Simulation summary

Ag₃Ca₃As₂Sb in #157, Ag_As (q = 0), 27-atom simulation cell, with respect to the elemental phases
functional: LDA
remark: doubtful: it includes the strain energy of another functional's geometry
formation energy: 2.58 eV

Cd4ZnS4Se in Imm2, In substituting for Cd (site 4 of 4), 1 in 12
functional: PET-OMAD-S+D3(BJ) (machine-learned potential)
substitutional energy: 0.46 eV

RuIr in P-6m2
functional: r2SCAN+SOC
remark: doubtful: it includes the strain energy of another functional's geometry
ΔH_f: -0.01 eV/atom

NpYSb₂ in #123
functional: GGA-PBEsol
remark: without LO-TO splitting
top zone-centre optical mode: 177 cm-1

Ga₁₃Mg₃ in #38, Zn_Ga (site 3 of 7), 1 out of 26
functional: r2SCAN+rVV10
substitutional energy: 0.04 eV

BeLiSb in #129
functional: HSE
calculated E_g: 1.07 eV

In2GaAl2As5 in Imm2, (010) surface, 8.3 Å film
functional: HSE
calculated E_g: 1.63 eV

Ga₂Ir₄TiHf in #65
functional: HSE
electronic DOS in a window of about ±0.4 eV centered on the Fermi energy: 0.186 states/eV per atom
Hill shear modulus: 119.6 GPa
Hill Young's modulus E_H: 309.3 GPa
maximum zone-centre vibrational frequency of the computational cell: 298.0 cm-1
TiIr₂Ga–HfIr₂Ga mixing energy (I4/mmm endmembers as reference): 9.819 meV per atom
polycrystalline Poisson's ratio ν (Hill average): 0.293

(112̄0)-oriented NiMg₂O₃ surface in #164, 4.5 Å slab
functional: HSE
remark: doubtful: the run may have ended in a false, metastable or unconverged electronic or spin state
E_vac − E_VBM: 3.33 eV

(1 1 0)-oriented Ag₂CaTeSe₄ surface in #74, 11.3 Å slab
functional: HSE
E_vac − E_VBM: 5.03 eV

CoNi4 in R-3m
functional: PBEsol+DMFT
long-time d-shell moment in the paramagnet (maximum over sites): 0.988 μ_B
max. d-shell μ_inst: 1.673 μ_B
m*/m_band: 2.312

PtSSe in #164, isolated sheet, 1-layer-thick film
functional: rev-vdW-DF2
remark: doubtful
E_vac − E_VBM: 6.46 eV

Cd₂Pb₃S₅ in #12
functional: LC-ωPBE
calculated E_g: 5.87 eV

(112̄0)-oriented NbScC₂ surface in #194, 6.4 Å slab
functional: r²SCAN
workfunction: 3.50 eV

Sn₃AgPd₁₂ in #123, Bᵢ (q = 0), 32-atom simulation cell, with respect to the elemental phases
functional: r²SCAN
formation energy: -0.41 eV

La2PtAs2 in P63/mmc, (10-10) surface, 11.3 Å film
functional: r²SCAN
remark: doubtful
workfunction: 3.10 eV